Calculated properties

PBEsol ΔSCF on r²SCAN+rVV10 geometries predicts that a Nb atom (in Cl4Nb; bonded to 4 Cl, and to 3 Rh of the surface) of reacted NbCl5 (split into Cl4Nb (on Rh) and Cl (on Rh)) on bare Rh(111) (coverage 1.01 per nm²) (remark: not checked against measurements; other products may be lower; less sure for a transition metal in a compound) has a core-level Nb 3d5/2 binding-energy shift (relative to Nb bonded to 5 Cl in gaseous NbCl5, after adding the adsorbate-free surface's work function) of -4.40 eV.